Simulation summary

Co3Mn7O11 (space group P2_1, monoclinic), temperature: 300 by r²SCAN+U => share of the heat-carrying phonons' scattering that is by four-phonon collisions at 300 K by the Boltzmann equation in r2SCAN+U 15.7 %, free path beyond which half of the heat is carried at 300 K by the Boltzmann equation in r2SCAN+U 11.1 nm
AlMo(BO3)2 (space group R-3), temperature: 300 by r²SCAN+U => share of the heat-carrying phonons' scattering that is by four-phonon collisions at 300 K by the Boltzmann equation in r2SCAN+U 2.1 %, free path beyond which half of the heat is carried at 300 K by the Boltzmann equation in r2SCAN+U 94.1 nm
CuO2Pt (space group I-4m2, tetragonal), temperature: 300, grain: 50 by r²SCAN+U => share of the heat-carrying phonons' scattering that is by four-phonon collisions at 300 K by the Boltzmann equation in r2SCAN+U 6.9 %, free path beyond which half of the heat is carried at 300 K by the Boltzmann equation in r2SCAN+U 263.6 nm, share of the lattice thermal conductivity in r2SCAN+U at 300 K that is left in grains of 50 nm 25 %
InMoO3 (space group R3c, rhombohedral), temperature: 300 by r²SCAN+U => share of the heat-carrying phonons' scattering that is by four-phonon collisions at 300 K by the Boltzmann equation in r2SCAN+U 4.0 %, free path beyond which half of the heat is carried at 300 K by the Boltzmann equation in r2SCAN+U 134.1 nm
Mg3VO4 (space group Pm-3m), temperature: 300 by r²SCAN+U => share of the heat-carrying phonons' scattering that is by four-phonon collisions at 300 K by the Boltzmann equation in r2SCAN+U 8.5 %, free path beyond which half of the heat is carried at 300 K by the Boltzmann equation in r2SCAN+U 84.2 nm, rise in the lattice thermal conductivity in r2SCAN+U at 300 K with one isotope of each element 5.1 %
Ni2SiO4 (space group Fd-3m), temperature: 300, grain: 20 by r²SCAN+U => share of the heat-carrying phonons' scattering that is by four-phonon collisions at 300 K by the Boltzmann equation in r2SCAN+U 3.0 %, free path beyond which half of the heat is carried at 300 K by the Boltzmann equation in r2SCAN+U 122.3 nm
Li3Ni3O7Ta (space group R3, rhombohedral), temperature: 300 by r²SCAN+U => share of the heat-carrying phonons' scattering that is by four-phonon collisions at 300 K by the Boltzmann equation in r2SCAN+U 4.5 %, free path beyond which half of the heat is carried at 300 K by the Boltzmann equation in r2SCAN+U 46.8 nm